Task: estimate the DFT (LDA) result for monoclinic Sr2Mg3AsP7 [Cm] (remark: doubtful: it includes the strain energy of another functional's geometry).
Answer: Sr5AsP7–Mg5AsP7 mixing energy (Cm endmembers as reference) 10.25 meV atom⁻¹